Computed values

## rhombohedral BiSbIn$_2$O$_6$ (#146)
HSE06 results
remark: doubtful
alloy formation enthalpy from the R3c parent compounds BiInO$_3$ and SbInO$_3$: 12.18 meV/atom